First-principles data

Crystal, Space group, Case, Functional, Remark, Computed band gap [eV], experiment
InGaO3, R-3, "(0001) surface, 4.7 Å film", GGA-PBEsol, -, 1.38, "bulk InGaO3 (β-Ga2O3 type, C2/m): band gap = 3.3 eV (approximate)"
Ge1 N4 Si2 (010) surface, "P2_1/m, #11", film 4.4 angstroms in thickness, HSE06@PBE, -, 1.91, -
Mg1 Se1 Sr1 Te1 (11-20) surface, "R3m, #160", film 4.3 angstroms in thickness, AM05, -, 2.42, -
Li8 S3 Se1, "Pm-3m, #221", -, GGA-PBEsol, -, 2.92, -
Al12 Ta1 (001) surface, "Im-3, #204", film 3.8 angstroms in thickness, GGA-PBE, -, 0.00, -
Al3 As1 N1 P1, "P3m1, #156", -, LAK, doubtful: so small a gap may close between the k-points, 0.07, -
Ag2 Ba1 Hf1 O4 (010) surface, "C2/m, #12", film 8.5 angstroms in thickness, GGA-PBEsol, -, 1.87, -
Ge5 Si1 Ta3, "C2, #5", -, GGA-PBEsol, -, 0.00, -